Simulation summary

trigonal VN2H2 in P-3m1, no. 164 by r2SCAN => calculated lowest direct bandgap 0.31 eV
hexagonal NaCa2P (sodium calcium phosphide) in P6_3/mmc, no. 194 by r2SCAN+rVV10 => calculated lowest direct bandgap 0.35 eV
monoclinic BaSi3P2S4 in P2_1, no. 4 by HSE06 => calculated lowest direct bandgap 2.50 eV
CaSO4 in I41/a by PBE => calculated lowest direct bandgap 6.02 eV
Co2SiO4 in Fd-3m by r2SCAN+U => calculated lowest direct bandgap 2.60 eV
triclinic Li5V3Te7O30 in P1, no. 1 by r2SCAN+U => calculated lowest direct bandgap 1.18 eV
Na8La2O4(O2)3 in R3m by HSE06 => calculated lowest direct bandgap 4.08 eV
trigonal KCoW2O8 (potassium cobalt tungsten oxide) in P-3m1, no. 164 by r2SCAN => calculated lowest direct bandgap 2.26 eV
AgP2 in P21/c by HSE06 => calculated lowest direct bandgap 1.36 eV
rhombohedral bismuth orthoborate (BiBO3) in R-3c, no. 167 by r2SCAN+D4 => calculated lowest direct bandgap 3.77 eV
trigonal Bi2Zn3Te6 (bismuth zinc telluride) in P31m, no. 157 by HSE06 => calculated lowest direct bandgap 1.85 eV
monoclinic Ba2Hf3O8 (barium hafnium oxide) in C2/m, no. 12 by r2SCANh => calculated lowest direct bandgap 5.58 eV, bandgap calculated with spin–orbit coupling (SOC) 5.52 eV, mass density 7.33 g cm⁻³, energy relative to the most stable decomposition products 106 meV per atom